Q: What does r2SCAN give for neutral interstitial barium in tetragonal Ba1 Sr1 Zn2 (P4/mmm, tetragonal) (32-atom supercell, elemental reference states)?
A: The E_form is 1.5 eV.

Q: What does HSE06 give for tetragonal Cu2 La1 P2(1 0 0) surface (P4/nmm, tetragonal) (8.4 Å thick)?
A: The electronic DOS in a window of about ±0.2 eV centered on the Fermi energy is 0.116 states/eV per atom.